dissociative attachment process e + OsO4 → O + OsO3⁻ in the gas phase | r2SCAN-D4//ωB97X-D3(BJ) (remark: not checked against measurements) | thermochemical onset at 0 K 2.72 eV
vacant surface lattice site on (210)-oriented fcc Cu, surface reconstruction not considered | r2SCAN meta-GGA (remark: not checked against measurements; this ideal face wouldn't be stable in equilibrium) | formation energy relative to the bulk 0.06 eV
non-crystalline In–Ga–Zn oxide with [In]:[Ga]:[Zn] = 1:3:6, O atom (bonded to 1 In and 2 Zn; 3.24 Å from the defect) at an O vacancy holding one H (charge +1; as H on metal; the missing O was bonded to 1 Ga and 2 Zn; nearest metals Ga at 1.8 Å, Zn at 1.9 Å, Zn at 2.3 Å, Zn at 2.6 Å and Ga at 3.3 Å) | HSE06 on r2SCAN geometries (remark: such values missed their lab check; a learned potential made the glass) | electric quadrupole coupling constant C_Q of the O-17 nucleus 4.22 MHz
ferroelectric orthorhombic hafnium oxide, P_O defect, site 4a, local environment Hf: 3, O: 1, mean bond length at the site 2.21 Å | r2SCAN with HSE06 band edges (remark: a charge may not be stable; this method missed its lab check on levels) | ZPL energy for hole capture by the -1 charge state 3.27 eV | structural relaxation energy after a defect of charge -1 captures a hole 0.93 eV | mean phonon energy ħω for hole capture at q = -1 57 meV | lower limit of the Huang-Rhys parameter for hole capture at q = -1 16.4 | classical activation energy for non-radiative capture of a hole by the defect with charge -1 1.48 eV | photoluminescence linewidth at 300 K for recombination of a valence-band hole with the defect in charge state -1 0.60 eV